{"formula": "CdSnCl6", "sg": "R-3", "xc": "PET-OMat-S (machine-learned potential)", "wavenumber of the lowest-lying optical phonon at the Brillouin zone centre (negative if imaginary) [1/cm]": 53.53}
{"formula": "NiPt5", "sg": "P4/mmm", "xc": "LDA", "near-Fermi-level density of states (DOS, window half-width ≈ 0.2 eV) [states/eV per atom]": 1.786, "degree of spin polarisation around EF [%]": -5.95, "maximum local spin moment [μB]": 0.370, "orbital moment of the most magnetic element [μB]": 0.003}